| formula | case | functional | remark | minimum log10 ratio of the uptake rate on Mo(110) to that on InGaZnO₄ at 250 °C | log10(uptake rate on Mo(110) / uptake rate on InGaZnO₄) at 250 °C, upper limit |
|---|---|---|---|---|---|
| clean (110) surface of molybdenum in comparison with amorphous InGaZnO₄ bearing 6.9 OH per square nanometer | initial uptake of MoO2Cl2 after the inhibitor aniline (100 Pa; a full layer wherever it stays), precursor supplied at 10 Pa | transition-state theory on optB88-vdW//r2SCAN+rVV10 (no better than guessing on published processes) | r2SCAN+rVV10 missed its lab check on sticking probabilities; first steps on ideal surfaces, not a film's selectivity; one patch of a glass that a learned potential made; the limits are for a further step that takes 1 s or no time; the slab has a lower form; this approach missed its lab check on selectivity; uptake on Mo(110) may be too high | -5.6 | 10.6 |